Within HSE12s, body-centered cubic Li is found to have a density of states within about 0.4 eV of the Fermi energy of 0.427 states/eV per atom.